Computed values

When the gas-phase proton-transfer reaction Hf(CH3O)3F + CH3OH → Hf(CH3O)4 + HF is calculated with PBE0-D3(BJ)//ωB97X-D3(BJ) (remark: the same calculation in ωB97M-V missed its lab check on transition metals' reaction enthalpies), the ΔH_r(T = 298 K) is 47.2 kJ/mol.
When migration of the chlorine interstitial in Ni2Al3 (space group P-3m1) is calculated with r2SCAN (remark: not checked against measurements; the lowest interstitial has a host atom off its site, which may take a high barrier to reach; in the undisturbed crystal it would dissolve less, bind to vacancies much more strongly and perhaps move faster; one hop wasn't confirmed by a DFT saddle, so a barrier may be higher; reaching this path from the most stable site may cost more), the diffusion barrier in the (001) plane without zero-point correction is 1.11 eV and the (001) in-plane migration barrier with zero-point correction is 1.10 eV.
When tin substituting for zinc in B4 ZnO (spin magnetic moments of 0 and 1 μB in charge states +2 and +1, respectively) is calculated with HSE06, the ε(2+/+) − E_v is 2.32 eV and the E_c − ε(2+/+) is 0.22 eV.
When magnesium substituting for aluminum neighboring zinc substituting for aluminum in wurtzite AlN (charge -1, spin 1/2, about Cs symmetry, nucleus: Mg with 4 N at 2.00 to 2.07 Å, part of the defect, 2.05 Å from the atom with the most spin) is calculated with DD-PBE0 on HSE06 geometries, the e²qQ/h for ²⁵Mg is 7.52 MHz and the atomic spin population (Voronoi partitioning) is 0.007 electrons.
When a Ga atom (neighbours O at 1.80, 1.81, 1.85 and 1.86 Å; nearest metal Zn at 2.97 Å; 2.17 Å from the defect) at interstitial H (charge +1; as a hydroxyl; nearest metals Ga at 2.2 Å, Zn at 2.3 Å, Zn at 2.3 Å, Zn at 2.7 Å and Zn at 2.8 Å) in amorphous InGaZnO_x (In/Ga/Zn molar ratio 1/3/6) is calculated with LAK ΔSCF on r2SCAN geometries (remark: not checked against measurements; a learned potential made the glass; includes a lasting rearrangement of the glass; without the cell's charged background, about 0.2 eV higher per unit of positive charge), the E_B(Ga 2p) − ⟨E_B(Ga 2p, defect-free film)⟩ is 0.04 eV.
When a Cl atom (bonded to B; one of 2 alike) of intact adsorbed BCl3 on β-Si3N4(0001) with 6.0 OH and 6.0 NH per nm² (coverage 0.67 per nm²) is calculated with PBEsol ΔSCF on r2SCAN+rVV10 geometries (remark: not checked against measurements; the surface is metastable, as it has a lower form; a bond of the surface opens), the Cl 2p3/2 binding energy minus that of Cl bonded to B in gaseous BCl3 is -2.69 eV.
We ran collision-limit rate theory on ωB97M-V//ωB97X-D3(BJ) on the gas-phase proton-transfer reaction ScClF2 + HF → ScF3 + HCl (remark: this method missed its lab check on rates; no saddle was found, and the real rate may be far lower) and found that its decadic logarithm of an upper limit on the reaction rate constant in cm³ per molecule per second at 100 °C in the high-pressure limit is -9.3, its decadic logarithm of an upper limit on the reaction rate constant in cm³ per molecule per second at 200 °C in the high-pressure limit is -9.2, its decadic logarithm of an upper limit on the reaction rate constant in cm³ per molecule per second at 300 °C in the high-pressure limit is -9.2 and its decadic logarithm of an upper limit on the reaction rate constant in cm³ per molecule per second at 400 °C in the high-pressure limit is -9.2.
We ran HSE06//r2SCAN+rVV10 on the removal of one surface atom as GeBr4(g) on clean (110) surface of rutile-phase GeO2 following HBr adsorption to a coverage of 8.4 molecules/nm² (1.07 nm² surface cell) (remark: not checked against measurements; a rebuilt layer, which a real surface needn't reach; an upper bound; sensitive to the slab's thickness) and found that its lowest-energy removal cost among the sites examined, any ligands taken off the surface is 0.09 eV.
When the reaction Ir(EtCp)(cod)* → Ir(EtCp)* + cod* on Ir(111) precovered with 1.2 (EtCp) per nm² (1.61 nm² cell, cod: 1,5-cyclooctadiene) is calculated with RPBE//rev-vdW-DF2 (remark: a lower path, on which other bonds change too, may exist; DFT didn't follow the whole path; it binds differently on the clean surface; the clean surface's value is doubtful), the transition-state energy relative to that on the clean surface, both referenced to the gas phase is 0.62 eV.
When an isolated TiO2(101) slab of 6 cation layers cleaved from bulk anatase (I41/amd) ((2×1) slab cell, clean, 2 Sc-for-Ti substitution and 1 V_O per 39 Å² surface unit cell, dopants in the surface cation plane) is calculated with r2SCAN on r2SCAN+rVV10 geometries (remark: not checked against measurements), the solution energy (taking up bixbyite Sc2O3 and giving off rutile TiO2) is 0.883 eV per Sc and the change in vacuum-level offset upon doping (face nearer the dopants minus far face) is -0.65 eV.
When helium in an interstitial position in WC (space group P-6m2) (ground-state configuration, 3 W and 6 C around He, gaseous He as reservoir) is calculated with PBEsol on rescaled r2SCAN geometries (remark: not checked against measurements), the heat of solution without zero-point correction is 5.34 eV and the solution energy including r2SCAN zero-point energy is 5.48 eV.
We ran r2SCAN on rhenium substituting for tungsten in 2H-WSe2 (spin magnetic moments of 1 and 0 μB in charge states 0 and -1, respectively) (remark: one charge would lose its carrier to a band; from an extrapolated curve; such values missed their lab check) and found that its lattice relaxation energy in charge state -1, starting from the relaxed structure of charge state 0 is 0.09 eV and its Huang–Rhys factor in charge state -1, starting from the geometry of charge state 0 is 7.0.
When a C atom (bonded to 2 H, N and C; one of 2 alike) of intact adsorbed HNEt2 on bare Rh(111) surface (1.01 nm⁻² coverage) is calculated with RPBE ΔSCF on r2SCAN+rVV10 geometries (remark: its lab check passed, but had no case like this), the C 1s binding energy (referenced to the Fermi level, calibrated to one measured line) is 285.54 eV.
When the bond-breaking step that turns adsorbed Hf(NH3)Br2 into adsorbed Hf(NH3)Br plus bromine adatom on Hf/N-terminated HfN(100) is calculated with harmonic transition-state theory on optB88-vdW//rev-vdW-DF2 (remark: the same calculation in rev-vdW-DF2 missed its lab check on barriers; a lower minimum than the products' lies just after the saddle), the log10 of the site-normalized backward rate constant in s⁻¹ at unit coverages, 300 °C is 11.7.
When the reaction Ti(C6H6)2* → Ti(cyclo[CCHCHCHCHCH])(C6H6)* + H* on Si-terminated C54-TiSi2(111) precovered with 17.6 Ti per nm² (surface cell area 1.82 nm²) is calculated with r2SCAN+rVV10//rev-vdW-DF2 (remark: the same calculation in rev-vdW-DF2 missed its lab check on clean surfaces' barriers; the surface itself rearranges), the transition-state energy relative to the gas-phase reactant is -4.30 eV and the transition-state energy relative to that on the clean surface, both referenced to the gas phase is -3.75 eV.
When the gas-phase dissociative ionization e⁻ + CoCp(CO)(OH2) → CoCp(CO) + H2O⁺ + 2 e⁻ is calculated with B2GP-PLYP-D3(BJ)//ωB97X-D3(BJ) (remark: not checked against measurements; a ground state's spin is unsure; spin-contaminated), the thermochemical threshold E_th(0 K) is 12.16 eV.